| Formula | Symmetry | experimental value | Functional | Result |
|---|---|---|---|---|
| ZnCdK<sub>4</sub>Ge<sub>2</sub> | C2/m | - | r²SCAN shifted to the HSE06 gap | index of refraction along b at a wavelength of 589 nm 3.70; refractive index at 589 nm in a direction 29° from the a axis 4.95; refractive index (589 nm, 30° from c) 5.03 |
| calcium selenide | P6<sub>3</sub>/mmc | CaSe (B1, Fm-3m): refractive index 2.274 (at 589 nm) | r²SCAN+rVV10 shifted to the HSE06 gap | ordinary-ray index of refraction at a wavelength of 589 nm 2.32; c-axis refractive index at 589 nm 2.35 |
| LiCdPO4 | Pna21 | - | r²SCAN shifted to the HSE06 gap | refractive index n<sub>a</sub> at 589 nm 1.70; index of refraction along b at a wavelength of 589 nm 1.69; c-axis refractive index at 589 nm 1.69 |
| NiTe<sub>6</sub>O<sub>13</sub> | R-3 | - | r²SCAN+U shifted to the HSE06 gap | ordinary-ray index of refraction at a wavelength of 589 nm 2.31; c-axis refractive index at 589 nm 2.22 |
| Ca<sub>2</sub>SbBr | C2/c | - | r²SCAN+rVV10 shifted to the HSE06 gap | refractive index at 589 nm in a direction 15° from the a axis 2.88; index of refraction along b at a wavelength of 589 nm 3.01; refractive index (589 nm, 49° from c) 3.35 |
| Bi<sub>4</sub>PaLaSr<sub>2</sub> | P2/m | - | r²SCAN+rVV10 shifted to the HSE06 gap | index of refraction along b at a wavelength of 589 nm 3.47; refractive index at 589 nm in a direction 31° from the a axis 3.13; refractive index (589 nm, 12° from c) 3.46 |
| BiSeBr | Pnma | - | r²SCAN+rVV10 shifted to the HSE06 gap | refractive index n<sub>a</sub> at 589 nm 3.10; index of refraction along b at a wavelength of 589 nm 3.41; c-axis refractive index at 589 nm 3.36 |
| RuCoLiF<sub>6</sub> | P-31c | - | r²SCAN+U shifted to the HSE06 gap | ordinary-ray index of refraction at a wavelength of 589 nm 1.68; c-axis refractive index at 589 nm 1.66 |
| LiBa2Al(CN2)4 | P212121 | - | r²SCAN shifted to the HSE06 gap | refractive index n<sub>a</sub> at 589 nm 1.84; index of refraction along b at a wavelength of 589 nm 1.93; c-axis refractive index at 589 nm 1.76 |
| Ba3NiSb2O9 | P63mc | - | r²SCAN+U shifted to the HSE06 gap | ordinary-ray index of refraction at a wavelength of 589 nm 2.05; c-axis refractive index at 589 nm 2.10 |
| AlSr<sub>3</sub>N<sub>3</sub> | P6<sub>3</sub>/m | - | r²SCAN shifted to the HSE06 gap | ordinary-ray index of refraction at a wavelength of 589 nm 2.77; c-axis refractive index at 589 nm 2.35 |
| YbCa<sub>2</sub>AsCl<sub>3</sub> | P4/mmm | - | r²SCAN+rVV10 shifted to the HSE06 gap | ordinary-ray index of refraction at a wavelength of 589 nm 2.32; c-axis refractive index at 589 nm 2.66 |